Simulation summary

| Crystal | Space group | System | Functional | Remark | Result |
|---|---|---|---|---|---|
| the gas-phase dissociative electron attachment e⁻ + MoH2F2 → MoH2F + F⁻ | - | - | B2GP-PLYP-D3(BJ)//ωB97X-D3(BJ) | not checked against measurements; a ground state's spin is unsure | thermochemical reaction threshold ΔE(0 K) 2.02 eV |
| gaseous MoMeCl2⁺ | - | triplet, cation of: dichloro(methyl)molybdenum | B2GP-PLYP-D3(BJ)//ωB97X-D3(BJ) | the singlet is spin-contaminated, so the true gap is probably about twice this | E(singlet) − E(triplet) 0.33 eV |
| organosilicate glass (SiCOH) with 25% of the bridging O atoms replaced by CH2 (Si32C16O48H32 supercell) | - | reaction Si-C + HF → Si-F + H-C of one molecule with one Si-C bond, at one 1.87 Å bond picked for a low product, with the attacked Si bonded to 2 O and 2 C, and the leaving C to 2 H and 2 Si at angles of 107°, 111° and 116° to the bond | r2SCAN+rVV10 | this method missed its lab check on reaction energies; the glass is a bond-switching model | energy of the product minus that of the free molecule plus the empty glass -1.72 eV |
| electron-induced heterolytic cleavage GaCl2 → GaCl⁺ + Cl⁻ in the gas phase | - | - | ωB97M-V//ωB97X-D3(BJ) | not checked against measurements | thermochemical reaction threshold ΔE(0 K) 8.31 eV |
| CF3CHCF3⁻ formation by electron attachment to gas-phase CF3CH2CF3 with loss of a neutral hydrogen atom | - | parent molecule: 1,1,1,3,3,3-hexafluoropropane | PBE0-D3(BJ)//ωB97X-D3(BJ) | not checked against measurements | thermochemical reaction threshold ΔE(0 K) 1.86 eV |
| beta-silicon nitride | - | (Vac_{N} + Ti_{Si}) complex, charge -2, spin 1/2, on the N site with 3 Si at a mean 1.74 Å, about Cs symmetry, nucleus: Si with 4 N at 1.67 to 1.76 Å, 3.2 Å from the atom with the most spin, mean of 2 alike | HSE06 | - | Voronoi spin population of the atom 0.001 electrons; l = 0 projected spin population in the atom's PAW sphere 0.001 electrons |
| tetragonal (P42/nmc) Hf0.5Zr0.5O2:Gd with Gd at a cation-site fraction of 6.25% and compensating V_O at an O-site fraction of 1.56% | - | clamped to the polar phase's (001) plane at -2% biaxial strain, in its own lowest orientation, one quasi-random Hf15Zr15Gd2O63 cell | r2SCAN+rVV10 | - | effective coordination number of gadolinium 7.8; average bond length of Gd 2.344 Å; effective coordination number of hafnium 6.3; average bond length of Hf 2.112 Å; effective coordination number of zirconium 6.9; average bond length of Zr 2.156 Å |
| rhodium metal | Fm-3m, No. 225 | under a constant hydrostatic tension of 2 GPa, in tension along [100], other stresses relaxed, stress and strain counted from the hydrostatic state | RPBE | past the first instability in r2SCAN | true stress in tension at 12.5% strain 25.6 GPa; true stress in tension at 15% strain 27.3 GPa; true stress in tension at 17.5% strain 28.2 GPa; true stress in tension at 20% strain 29.0 GPa; true stress in tension at 22.5% strain 29.7 GPa; true stress in tension at 25% strain 30.2 GPa |